r2SCAN run on Na3HfF8 (No. 63) finished: mean Bader atomic volume of sodium = 8.6 Å³, mean Bader atomic volume of hafnium = 9.8 Å³, mean Bader atomic volume of fluorine = 17.5 Å³
r2SCAN+U+rVV10 run on KFe3Cl12 (R3c) finished: mean Bader atomic volume of potassium = 19.7 Å³, mean Bader atomic volume of iron = 11.0 Å³, mean Bader atomic volume of chlorine = 33.2 Å³
r2SCAN run on Ag6SeSCl2 (P1) finished: mean Bader atomic volume of silver = 20.0 Å³, mean Bader atomic volume of selenium = 24.7 Å³, mean Bader atomic volume of sulfur = 21.1 Å³, mean Bader atomic volume of chlorine = 24.8 Å³
r2SCAN+rVV10 run on MgBi (No. 19) finished: mean Bader atomic volume of magnesium = 8.6 Å³, mean Bader atomic volume of bismuth = 50.8 Å³
r2SCAN+rVV10 run on LiTl2AsI6 (No. 146) finished: mean Bader atomic volume of lithium = 4.2 Å³, mean Bader atomic volume of thallium = 34.3 Å³, mean Bader atomic volume of arsenic = 18.1 Å³, mean Bader atomic volume of iodine = 45.5 Å³
r2SCAN run on GdWO4Br (P-1) finished: mean Bader atomic volume of gadolinium = 15.0 Å³, mean Bader atomic volume of tungsten = 11.2 Å³, mean Bader atomic volume of oxygen = 16.3 Å³, mean Bader atomic volume of bromine = 36.2 Å³
r2SCAN+rVV10 run on CuPS3 (No. 12) finished: mean Bader atomic volume of copper = 11.1 Å³, mean Bader atomic volume of phosphorus = 10.6 Å³, mean Bader atomic volume of sulfur = 24.3 Å³
r2SCAN+rVV10 run on Ba6AgO2 (No. 15) finished: mean Bader atomic volume of barium = 50.3 Å³, mean Bader atomic volume of silver = 60.2 Å³, mean Bader atomic volume of oxygen = 20.1 Å³
r2SCAN+rVV10 run on Ba4PdBi8 (No. 25) finished: mean Bader atomic volume of barium = 28.5 Å³, mean Bader atomic volume of palladium = 23.2 Å³, mean Bader atomic volume of bismuth = 39.3 Å³
r2SCAN run on ordered Ba0.375Sr0.625 (No. 65) finished: mean Bader atomic volume of barium = 53.4 Å³, mean Bader atomic volume of strontium = 65.0 Å³
r2SCAN run on BaAgAu4 (No. 216) finished: mean Bader atomic volume of barium = 22.5 Å³, mean Bader atomic volume of silver = 21.9 Å³, mean Bader atomic volume of gold = 21.3 Å³
r2SCAN run on MgNiGe2 (No. 63) finished: mean Bader atomic volume of magnesium = 6.2 Å³, mean Bader atomic volume of nickel = 15.9 Å³, mean Bader atomic volume of germanium = 20.2 Å³
r2SCAN run on K3Cr(O2)4 (No. 121) finished: mean Bader atomic volume of potassium = 18.7 Å³, mean Bader atomic volume of chromium = 6.3 Å³, mean Bader atomic volume of oxygen = 13.4 Å³
r2SCAN+rVV10 run on wurtzite InBi finished: mean Bader atomic volume of indium = 30.4 Å³, mean Bader atomic volume of bismuth = 45.3 Å³
r2SCAN+rVV10 run on C12H11AgF3N3O3S2 (No. 2) finished: mean Bader atomic volume of fluorine = 15.4 Å³
r2SCAN run on LaRhPF (No. 129) finished: mean Bader atomic volume of lanthanum = 19.6 Å³, mean Bader atomic volume of rhodium = 15.9 Å³, mean Bader atomic volume of phosphorus = 19.2 Å³, mean Bader atomic volume of fluorine = 12.8 Å³
r2SCAN+U+rVV10 run on Cs3Cr2SnCl9 (No. 5) finished: mean Bader atomic volume of cesium = 36.9 Å³, mean Bader atomic volume of chromium = 11.6 Å³, mean Bader atomic volume of tin = 21.0 Å³, mean Bader atomic volume of chlorine = 30.2 Å³
r2SCAN run on LiPrGe (No. 189) finished: mean Bader atomic volume of lithium = 3.9 Å³, mean Bader atomic volume of praseodymium = 24.0 Å³, mean Bader atomic volume of germanium = 41.0 Å³
r2SCAN run on ScZrRhAu (No. 99) finished: mean Bader atomic volume of scandium = 10.4 Å³, mean Bader atomic volume of zirconium = 14.5 Å³, mean Bader atomic volume of rhodium = 23.0 Å³, mean Bader atomic volume of gold = 25.3 Å³
r2SCAN+rVV10 run on Pb2GeCl6 (No. 14) finished: mean Bader atomic volume of lead = 23.1 Å³, mean Bader atomic volume of germanium = 15.6 Å³, mean Bader atomic volume of chlorine = 28.7 Å³
r2SCAN run on La4Ni3Ge (No. 25) finished: mean Bader atomic volume of lanthanum = 24.9 Å³, mean Bader atomic volume of nickel = 20.8 Å³, mean Bader atomic volume of germanium = 26.8 Å³
r2SCAN run on Rh5AuAl4 (P4/mmm) finished: mean Bader atomic volume of rhodium = 20.0 Å³, mean Bader atomic volume of gold = 17.7 Å³, mean Bader atomic volume of aluminum = 4.9 Å³
r2SCAN+rVV10 run on CuZn2SnSe4 (No. 121) finished: mean Bader atomic volume of copper = 15.3 Å³, mean Bader atomic volume of zinc = 14.9 Å³, mean Bader atomic volume of tin = 25.5 Å³, mean Bader atomic volume of selenium = 30.6 Å³
r2SCAN run on MnCoP2 (No. 11) finished: mean Bader atomic volume of manganese = 9.2 Å³, mean Bader atomic volume of cobalt = 9.7 Å³, mean Bader atomic volume of phosphorus = 13.9 Å³